Computed values

iron diarsenide (001) on cadmium telluride (110) by r2SCAN+rVV10 => work of separation (WoS) 0.77 J/m^2, minimum interfacial distance 2.56 angstrom, interface dipole barrier 0.22 eV
Y3Si5(0001)/Si(111) contact with Bi dopant atoms on interfacial Si sites, 1.3×10¹⁴ cm⁻² by HSE06 (remark: a lone dopant may differ; an idealized interface; the same calculation in r2SCAN failed its lab check) => total energy with the impurity replacing Si in the interior of Si minus that with it at the main interface site 0.79 eV, relative energy (Si site in the 3rd Si atomic layer vs. main interface site) 0.76 eV, energy on the substitutional site in the first atomic layer of Si relative to the main interface site 0.00 eV, energy for Si-site substitution in the second Y3Si5 atomic layer with respect to the main interfacial site 0.07 eV, E_rel (Si site, Y3Si5 interior, main interface site = 0) -0.58 eV
zirconium(0001) on cubic germanium telluride (111) by r2SCAN+rVV10 (remark: this method failed a lab check: work of separation) => work of separation (WoS) 2.50 J/m^2
Ir2Si on a silicon(110) substrate, with interfacial Cl by r2SCAN with HSE06 band edges (remark: this method failed its lab check) => Φ_Bn 0.39 eV, Φ_Bp 0.73 eV